r2SCAN meta-GGA predicts that the Nd2HgO4 (100) surface in C2/m (terminated by O over O and NdHg, from the bulk band edges) (remark: 4f levels left out) has an ionization potential of 6.24 eV.
HSE06 hybrid DFT predicts that the quadruple perovskite YCu3Fe4O12 (100) surface in Im-3 (terminated by half a plane of Fe over 2 O, from the bulk band edges) has an ionization potential of 7.38 eV.
HSE06 hybrid DFT predicts that the C2H8Cl2CuN4 (100) surface in C2/c (terminated by CuNCl over N, from the bulk band edges) has an ionization potential of 7.49 eV.
HSE06 hybrid DFT gives the Sr2MgN2 (010) surface in Ibam (terminated by Sr over N, from the bulk band edges) an ionization potential of 2.44 eV.
r2SCAN meta-GGA gives the (10-11) surface of 9R-BaRuO3 in R-3m (ending in half a plane of BaO over Ba, from the bulk band edges) an ionization potential of 2.92 eV.
r2SCAN meta-GGA predicts that the MgRhF6 (0001) surface in R-3 (terminated by Mg over 3 F, from the bulk band edges) has an ionization potential of 8.74 eV.
HSE06 hybrid DFT gives the ordered Hg0.25Zn0.75Se (010) surface in Pmn21 (terminated by HgZnSe over Se, from the bulk band edges) an ionization potential of 6.11 eV.
r2SCAN meta-GGA gives the CaBi2O4 (20-1) surface in C2/m (terminated by BiO over O, from the bulk band edges) an ionization potential of 5.40 eV.
HSE06 hybrid DFT predicts that the BaNd2CoO5 (013) surface in Immm (terminated by O over O and Nd, from the bulk band edges) (remark: 4f levels left out) has an ionization potential of 4.45 eV.
HSE06 hybrid DFT predicts that the Ba3Si2B6O16 (121) surface in P-1 (terminated by O over O and SiB2O5, from the bulk band edges) has an ionization potential of 7.61 eV.
r2SCAN meta-GGA gives the (11-21) surface of LiEu4(CN2)3I3 in P63/mmc (ending in N over Eu2I, from the bulk band edges) an ionization potential of 2.33 eV.
HSE06 hybrid DFT gives the zinc-blende MgTe (100) surface (terminated by half a plane of Mg over Te, from the bulk band edges) an ionization potential of 7.45 eV.
r2SCAN meta-GGA gives the Rb2Ag(SCN)3 (001) surface in P21/c (terminated by S over Ag, from the bulk band edges) an ionization potential of 5.52 eV.
r2SCAN meta-GGA gives the (110) surface of CuInSeS in I212121 (ending in Se over CuIn, from the bulk band edges) an ionization potential of 5.07 eV.
HSE06 hybrid DFT predicts that the ordered In0.75Al0.25P (210) surface in P-43m (terminated by P over InAl, from the bulk band edges) has an ionization potential of 5.45 eV.
HSE06 hybrid DFT predicts that the (10-10) surface of Ba3ZnNb2O9 in P-3m1 (ending in half a plane of BaZnO over 2 O, from the bulk band edges) has an ionization potential of 5.92 eV.